First-principles data

With transition-state theory on PBEsol with r²SCAN+rVV10's prefactor, we obtain for a lone Os ad-atom on Rh(100) (remark: the same calculation in r2SCAN+rVV10 missed its lab check on barriers) a single-path hopping rate in the most favourable direction at 25 °C of 4.1e-13 s⁻¹, a single-path hopping rate in the most favourable direction at 100 °C of 3.9e-08 s⁻¹, a single-path hopping rate in the most favourable direction at 250 °C of 0.019 s⁻¹ and a single-path hopping rate in the most favourable direction at 400 °C of 27 s⁻¹.
Calculations on a single W adatom on Cu(110) with both in-plane lattice constants reduced by 3% with transition-state theory on RPBE with r²SCAN+rVV10's prefactor (remark: not checked against measurements; the adatom is metastable, as it's lower once it enters or rearranges the surface; the adatom is partly embedded, or the surface buckles under it; the prefactor is assumed, and may be tenfold off) yield a single-path hopping rate in the most favourable direction at 25 °C of 130000 s⁻¹, a single-path hopping rate in the most favourable direction at 100 °C of 4.5e+06 s⁻¹, a single-path hopping rate in the most favourable direction at 250 °C of 2.6e+08 s⁻¹ and a single-path hopping rate in the most favourable direction at 400 °C of 2.5e+09 s⁻¹.
With transition-state theory on r²SCAN+rVV10, we obtain for a single Pb adatom on Si(100)-(2×1):H (1 H per Si dimer atom) (remark: this method missed its lab check on barriers; assumes that the spin changes freely along the path; the prefactor is assumed, and may be tenfold off) a single-path hopping rate in the most favourable direction at 25 °C of 9.9e-13 s⁻¹, a single-path hopping rate in the most favourable direction at 100 °C of 1.2e-07 s⁻¹, a single-path hopping rate in the most favourable direction at 250 °C of 0.080 s⁻¹ and a single-path hopping rate in the most favourable direction at 400 °C of 150 s⁻¹.
Calculations on one Zr atom adsorbed on the (111) face of TiN terminated by NH in place of every atom of the next N plane with transition-state theory on RPBE with r²SCAN+rVV10's prefactor (remark: the same calculation in r2SCAN+rVV10 missed its lab check on barriers; the adatom is metastable, as it's lower once it enters or rearranges the surface; it has partly or wholly broken a bond of the surface; an idealized termination) yield a single-path hopping rate in the most favourable direction at 25 °C of 1.7e-09 s⁻¹, a single-path hopping rate in the most favourable direction at 100 °C of 3.6e-05 s⁻¹, a single-path hopping rate in the most favourable direction at 250 °C of 3.2 s⁻¹ and a single-path hopping rate in the most favourable direction at 400 °C of 1800 s⁻¹.
With transition-state theory on PBEsol, we obtain for a lone Cr ad-atom on Pd(100) (remark: the same calculation in r2SCAN+rVV10 missed its lab check on barriers) a single-path hopping rate in the most favourable direction at 25 °C of 0.0051 s⁻¹, a single-path hopping rate in the most favourable direction at 100 °C of 5.1 s⁻¹, a single-path hopping rate in the most favourable direction at 250 °C of 13000 s⁻¹ and a single-path hopping rate in the most favourable direction at 400 °C of 1.1e+06 s⁻¹.
With transition-state theory on RPBE with r²SCAN+rVV10's prefactor, we obtain for a single F adatom on Nb(100) (remark: the same calculation in r2SCAN+rVV10 missed its lab check on barriers) a single-path hopping rate in the most favourable direction at 25 °C of 3.9e+10 s⁻¹, a single-path hopping rate in the most favourable direction at 100 °C of 1.1e+11 s⁻¹ and a single-path hopping rate in the most favourable direction at 250 °C of 3.9e+11 s⁻¹.
With transition-state theory on HSE06//r²SCAN+rVV10 with r²SCAN+rVV10's prefactor, we obtain for an isolated Ta adatom on single-layer WS2 (remark: the same calculation in r2SCAN+rVV10 missed its lab check on barriers; the adatom is metastable, as it's lower once it enters or rearranges the surface) a single-path hopping rate in the most favourable direction at 25 °C of 48 s⁻¹, a single-path hopping rate in the most favourable direction at 100 °C of 8200 s⁻¹, a single-path hopping rate in the most favourable direction at 250 °C of 2.8e+06 s⁻¹ and a single-path hopping rate in the most favourable direction at 400 °C of 7.3e+07 s⁻¹.
With transition-state theory on RPBE, we obtain for a single Mo adatom on W(110) with Ge in a quarter of its top layer (remark: not checked against measurements; the adatom is metastable, as it's lower once it enters or rearranges the surface; the added element's arrangement is assumed; the prefactor is assumed, and may be tenfold off) a single-path hopping rate in the most favourable direction at 25 °C of 0.012 s⁻¹, a single-path hopping rate in the most favourable direction at 100 °C of 13 s⁻¹, a single-path hopping rate in the most favourable direction at 250 °C of 44000 s⁻¹ and a single-path hopping rate in the most favourable direction at 400 °C of 4.2e+06 s⁻¹.